La4SbSe2S in Imma by r2SCAN+rVV10 → plasma energy ħω_p 3.03 eV, rms band velocity at the Fermi level 4.57 ×10⁵ m/s, ρ_0 × λ 26.3 ×10⁻¹⁶ Ω m², minimum plasma energy ħω_p 2.95 eV, max. plasma freq. 3.09 eV, resistivity × MFP along the best axis 24.7 ×10⁻¹⁶ Ω m²
Al₄Fe in No. 15 by r2SCAN → plasma energy ħω_p 1.94 eV, rms band velocity at the Fermi level 2.74 ×10⁵ m/s, ρ_0 × λ 40.9 ×10⁻¹⁶ Ω m², minimum plasma energy ħω_p 1.59 eV, max. plasma freq. 2.18 eV, resistivity × MFP along the best axis 34.8 ×10⁻¹⁶ Ω m²
NbCrFe in Imma by r2SCAN → plasma energy ħω_p 2.36 eV, rms band velocity at the Fermi level 1.80 ×10⁵ m/s, ρ_0 × λ 17.5 ×10⁻¹⁶ Ω m², minimum plasma energy ħω_p 2.01 eV, max. plasma freq. 2.78 eV, resistivity × MFP along the best axis 13.1 ×10⁻¹⁶ Ω m²
Pd8PtAs2 in C2/m by r2SCAN → plasma energy ħω_p 3.34 eV, rms band velocity at the Fermi level 3.34 ×10⁵ m/s, ρ_0 × λ 15.9 ×10⁻¹⁶ Ω m², minimum plasma energy ħω_p 2.90 eV, max. plasma freq. 3.55 eV, resistivity × MFP along the best axis 14.4 ×10⁻¹⁶ Ω m²
RuNiLa₃ in No. 59 by r2SCAN → plasma energy ħω_p 2.69 eV, rms band velocity at the Fermi level 2.90 ×10⁵ m/s, ρ_0 × λ 21.7 ×10⁻¹⁶ Ω m², minimum plasma energy ħω_p 2.10 eV, max. plasma freq. 3.13 eV, resistivity × MFP along the best axis 15.9 ×10⁻¹⁶ Ω m²
ZnCu₆Pd₅ in No. 71 by r2SCAN → plasma energy ħω_p 5.50 eV, rms band velocity at the Fermi level 7.21 ×10⁵ m/s, ρ_0 × λ 12.4 ×10⁻¹⁶ Ω m², minimum plasma energy ħω_p 5.19 eV, max. plasma freq. 5.91 eV, resistivity × MFP along the best axis 10.9 ×10⁻¹⁶ Ω m²
Mn in No. 139 by r2SCAN → plasma energy ħω_p 5.90 eV, rms band velocity at the Fermi level 5.32 ×10⁵ m/s, ρ_0 × λ 7.71 ×10⁻¹⁶ Ω m², minimum plasma energy ħω_p 5.86 eV, max. plasma freq. 5.93 eV, resistivity × MFP along the best axis 7.69 ×10⁻¹⁶ Ω m²
V₄Pd₃CaO₁₂ in No. 148 by r2SCAN+U → plasma energy ħω_p 0.24 eV, rms band velocity at the Fermi level 0.79 ×10⁵ m/s, ρ_0 × λ 809 ×10⁻¹⁶ Ω m², minimum plasma energy ħω_p 0.21 eV, max. plasma freq. 0.28 eV, resistivity × MFP along the best axis 655 ×10⁻¹⁶ Ω m²